Calculated properties

Formula  Case  Functional  Remark  Result
Si on C's site near the interface of Al2O3 on 4H-SiC(0001)  3.2 Å into the 4H-SiC from interface 2, the C face, (000-1), of 4H-SiC against Al2O3, at a site bonded to 4 Si  HSE06  one site in one model; a metastable level; this method missed its lab check; includes rebonding  optical transition level for charge -1 → -2 above EV of 4H-SiC 3.27 eV; ionic relaxation energy in charge state -2 after a vertical transition from charge state -1 1.42 eV; optical transition level for charge -2 → -1 above EV of 4H-SiC 1.04 eV; ionic relaxation energy in charge state -1 after a vertical transition from charge state -2 0.81 eV; total mass-weighted displacement, -1/-2 7.2 amu^½ Å
near-interface C vacancy at nitrided SiO2 on the polar faces of 4H-SiC  0.8 Å into the 4H-SiC from interface 2, the C face, (000-1), of 4H-SiC against nitrided SiO2, at a site bonded to 1 O + 3 Si  HSE06  one site in one model; one charge is only metastable; this method missed its lab check; includes rebonding  optical transition level for charge -2 → -1 above EV of 4H-SiC 2.53 eV; ionic relaxation energy in charge state -1 after a vertical transition from charge state -2 0.90 eV; total mass-weighted displacement, -1/-2 3.3 amu^½ Å